| formula | system | theory | remark | result |
|---|---|---|---|---|
| OH-terminated amorphous HfO₂ (6.7 OH nm⁻²) | reaction O-H* + GaMe3 → O-GaMe2* + CH4 (GaMe3 = trimethylgallium) at a full inhibitor layer of (dimethylamino)trimethylsilane (bound by SiMe3(NMe2) + H* → SiC3H9* + C2H7N; 2.5 per nm²), A = 1.19 nm² per cell | optB88-vdW//r²SCAN+rVV10 | not checked against measurements; one patch of a glass that a learned potential made | transition-state energy (relative to the separated reactants) -0.15 eV; activation barrier (from the adsorbed state) 0.55 eV; shift of the transition-state energy by the inhibitor (inhibited less uninhibited surface, each at its best site) 0.36 eV; reaction energy (from the separated reactants to the adsorbed products) -1.71 eV; reaction energy (from the separated reactants to the separated products) -1.63 eV |
| bare TiN(100) | reaction Ru(acac)2(CO)2 → C12H13O6Ru* + H* (by C-H scission, with the H going to the surface's N; Ru(acac)2(CO)2 = bis(acetylacetonato)dicarbonylruthenium) at a full inhibitor layer of aniline (bound by aniline → C6H6N* + ½ H2; 4.5 per nm²), less one molecule per cell,, 1.78 nm² cell | r²SCAN+rVV10 | not checked against measurements; an unconfirmed saddle | transition-state energy (relative to the separated reactants) 1.16 eV; activation barrier (from the adsorbed state) 2.01 eV; shift of the transition-state energy by the inhibitor (inhibited less uninhibited surface, each at its best site) 3.40 eV |
| bare Ru(0001) slab | reaction Ru(tmm)(CO)3 → Ru(tmm)(CO)2* + CO* (Ru(tmm)(CO)3 = tricarbonyl(trimethylenemethane)ruthenium) at a full inhibitor layer of p-toluidine (bound by toluidine → C7H8N* + ½ H2; 1.9 per nm²), less one molecule per cell,, A = 1.57 nm² per cell | r²SCAN+rVV10 | not checked against measurements; an unconfirmed saddle | transition-state energy (relative to the separated reactants) -3.42 eV; activation barrier (from the adsorbed state) 0.59 eV; shift of the transition-state energy by the inhibitor (inhibited less uninhibited surface, each at its best site) 0.51 eV |
| bare W(110) | reaction Hf(NMe2)4 → C8H23HfN4* + H* (by C-H scission; Hf(NMe2)4 = tetrakis(dimethylamido)hafnium) at a full inhibitor layer of aniline (bound by aniline → C6H6N* + ½ H2; 2.7 per nm²), less one molecule per cell,, 1.48 nm² cell | r²SCAN+rVV10 | not checked against measurements | transition-state energy (relative to the separated reactants) -0.40 eV; activation barrier (from the adsorbed state) 0.67 eV; shift of the transition-state energy by the inhibitor (inhibited less uninhibited surface, each at its best site) 3.21 eV; reaction energy (from the separated reactants to the adsorbed products) -1.73 eV |
| bare Cu(111) slab | reaction [C4H7O2]* + Hf(NMe2)4 → NMe2* + [C4H7O2]Hf(NMe2)3* (Hf(NMe2)4 = tetrakis(dimethylamido)hafnium) at a full inhibitor layer of butanoic acid (bound by nPrCOOH → C4H7O2* + ½ H2; 6.1 per nm²), A = 1.48 nm² per cell | optB88-vdW//r²SCAN+rVV10 | not checked against measurements; a surface atom is drawn up, over an unknown barrier; from a constrained structure, not a true saddle | transition-state energy (relative to the separated reactants) 2.73 eV; activation barrier (from the adsorbed state) 3.51 eV |